platinum incorporated at one Si lattice site 3.1 Å beneath the PtSi(011) surface (Si-terminated), lattice parameters b < a < c / rev-vdW-DF2 / height of Pt above the clean surface's top atoms -2.76 Å / displacement of Pt from the lattice site 0.38 Å / distance from Pt to the nearest Si 2.45 Å / distance from Pt to the nearest Pt 2.68 Å / Bader charge of Pt -0.55 e / largest displacement of a host atom 0.66 Å